Calculated properties

- SiHBr3* → SiBr3* + H* on Si-terminated HfSi(210) (b < c < a): harmonic transition-state theory on rev-vdW-DF2 (remark: this method missed its lab check on barriers; it probably has a faster way to split) lg(k_fwd/s⁻¹) at 200 °C 12.4, lg(k_fwd/s⁻¹) at 300 °C 12.4, lg(k_fwd/s⁻¹) at 400 °C 12.4, log10 of the reverse rate constant in s⁻¹ at 300 °C, per site at unit coverages 8.6, log10 γ at 300 °C, γ = reaction probability per gas-surface collision 0.0
- amorphous In-Zn mixed oxide with a molar In-to-Zn ratio of 1:2, In atom (bonded to 5 O and 1 H; to 6 O without the defect; 2.02 Å from the defect) at interstitial H (charge -1; as H on metal; nearest metals Zn at 1.8 Å, In at 2.0 Å, In at 2.1 Å, Zn at 2.9 Å and Zn at 2.9 Å): r²SCAN (remark: not checked against measurements; a learned potential made the glass; usually not the lowest form at this charge; includes a lasting rearrangement of the glass; without the cell's charged background, about 0.2 eV higher per unit of positive charge; with the core hole its sign may differ) initial-state contribution to the In 1s binding energy shift from the average over In atoms in the defect-free film 0.07 eV, In 1s binding energy shift in the initial-state approximation, relative to the same atom without the defect 0.26 eV
- α-quartz SiO2 (P3221), Al on Si's site next to Hf on Si's site, charge 0, spin 1/2, about C1 symmetry, nucleus: Hf with 4 O at 1.90 to 2.01 Å, part of the defect, 2.01 Å from the atom with the most spin: DD-PBE0 on HSE06 geometries (remark: HSE06, which gave the structure, may spread the hole too far) site spin magnetisation (Voronoi-cell integration) -0.003 electrons
- Zr–O bond-breaking reaction of the ZrO2 model cluster Zr(OH)3-OZr(OH)3 with AcOH in water, 3 further explicit waters, etchant at 1 mol/L, an alternative to the lowest path found, a path on which the metal first binds the new group: LC-ωPBE-D3(BJ)/SMD//B3LYP-D4 (remark: this method missed its lab check; the metal has fewer neighbors than in many solids, so may react far more easily than its film; the metal may hold too few waters; ωB97M-V's barriers on metals are below measured ones; forms with a further bridge, which can be much lower, were left out) ΔG‡(25 °C, largest rise from reactants or any earlier minimum) 48.4 kJ mol⁻¹